DFT results

Q: What does r²SCAN give for Pd8Si2Se (C2/m)?
A: The field gradient Vzz (Si) is 0.71 ×10²¹ V/m², the field gradient's asymmetry (Si) is 0.97, the field gradient Vzz (Se) is -3.09 ×10²¹ V/m² and the field gradient's asymmetry (Se) is 0.65.

Task: estimate the r²SCAN result for BaPd2InGa (P4/nmm).
Answer: volume 22.7 Å³ per atom

Task: estimate the r2SCAN+rVV10 result for triclinic C4H16N10O6S (P-1, No. 2).
Answer: mean Bader charge (C) 1.73 e, mean Bader charge (H) 0.55 e, mean Bader charge (O) -1.37 e, mean Bader charge (N) -1.16 e and mean Bader charge (S) 4.07 e

Task: estimate the HSE06 result for orthorhombic NaMgCo2F8 (Cmmm, No. 65).
Answer: computed band gap 0.57 eV

Q: What does r²SCAN give for trigonal PbTaSbO6 (P-31c, No. 163)?
A: The quadrupole coupling size (O) is 3.74 MHz and the highest NQR line (O) is 1.07 MHz.

Q: What does r²SCAN give for tetragonal Hf2Pd2In (P4/mbm, No. 127)?
A: The resistivity times mean free path along worst axis is 33.2 ×10⁻¹⁶ Ω m².

Task: estimate the r²SCAN result for tetragonal ordered Hf0.5Ti1.5Mn (P4/mmm, No. 123).
Answer: elastic constant (C11) 112 GPa, elastic constant (C12) 46.8 GPa, elastic constant (C13) 64.0 GPa, elastic constant (C33) 108 GPa, elastic constant (C44) 50.6 GPa and elastic constant (C66) 58.7 GPa

Q: What does r2SCAN+rVV10 give for triclinic C17H14Cl2O4 (P-1, No. 2)?
A: The computed least direct gap is 4.19 eV.

Q: What does r2SCAN+rVV10 give for rhombohedral Y8CAs3Te3 (R-3m, No. 166)?
A: The states at the Fermi level is 0.64 per eV per atom.

Q: What does r²SCAN give for tetragonal CoPt5 (P4/mmm, No. 123)?
A: The plasma frequency is 6.82 eV, the rms Fermi velocity is 4.95 ×10⁵ m/s, the resistivity times mean free path is 6.35 ×10⁻¹⁶ Ω m², the lowest plasma frequency is 5.23 eV, the highest plasma frequency is 7.48 eV and the resistivity times mean free path along best axis is 5.34 ×10⁻¹⁶ Ω m².

Task: estimate the r2SCAN+U shifted to the HSE06 gap result for monoclinic CaMoF6 (C2/m, No. 12).
Answer: refractive index at 589 nm (at 19° from a) 1.46, refractive index at 589 nm (along b) 1.49 and refractive index at 589 nm (at 16° from c) 1.50

Q: What does r²SCAN give for tetragonal MgRuSn (P4/nmm, No. 129)?
A: The absorption of a small sphere in water (400 to 700 nm) is 17 μm²/μm³ and the absorption of a small sphere in water (700 to 1350 nm) is 4.6 μm²/μm³.

Q: What does r2SCAN+rVV10 give for cubic Cs2B12Cl12 (Fm-3, No. 202)?
A: The electron density of states mass is 0.76 m_e, the effective density of conduction states at 300 K is 1.7e+19 per cm³, the distance to the next conduction band is 1.96 eV, the hole mass is 7.0 m_e, the hole density of states mass is 15 m_e and the effective density of valence states at 300 K is 1.5e+21 per cm³.

Q: What does r²SCAN give for tetragonal Ca5Pd2Au (I4/mcm, No. 140)?
A: The states at the Fermi level per eV per atom of its element (Ca 3d) is 0.47, the states at the Fermi level per eV per atom of its element (Pd 4d) is 0.088 and the states at the Fermi level per eV per atom of its element (Au 5d) is 0.040.

Q: What does r²SCAN give for orthorhombic YFe6In6 (Immm, No. 71)?
A: The mean Bader basin volume (Y) is 15.9 Å³, the mean Bader basin volume (Fe) is 14.5 Å³ and the mean Bader basin volume (In) is 20.9 Å³.

Task: estimate the r²SCAN result for tetragonal Sc2Rh5B2As (P4/mbm, No. 127).
Answer: mean Bader basin volume (Sc) 9.8 Å³, mean Bader basin volume (Rh) 16.4 Å³, mean Bader basin volume (B) 7.8 Å³ and mean Bader basin volume (As) 15.6 Å³